First-principles data

With PBEsol on HSE06 geometries, we obtain for an Ag(Si) center in 4H-SiC (4H phase, -1 charge state, spin-1 state, on the Si h site, near-C_3v geometry) a spin population summed over all Ag atoms of 0.34 electrons, a spin population summed over all C atoms of 1.46 electrons and a spin population summed over all Si atoms of 0.20 electrons.